Computed values

Calculations on Mo1 Nb1 S6 Ti1 in P3m1 (biaxial ε∥ = -2%, (0001) plane) with MS-PBEl (remark: doubtful: the average over energy may be far from the value at the Fermi level itself, and can even change the other way) yield a density of states within about 0.2 eV of the Fermi energy of 0.362 states/eV per atom.

With rev-vdW-DF2, we obtain for C3 Nb2 Ta2 Ti2 in C2/m (biaxial ε∥ = +0.75%, (001) plane) a density of states within about 0.2 eV of the Fermi energy of 0.553 states/eV per atom, an energy difference ΔE with respect to the unstrained lattice of 2.137 meV atom⁻¹ and an average in-plane stress (σxx + σyy)/2 (tensile > 0) of 2.802 GPa.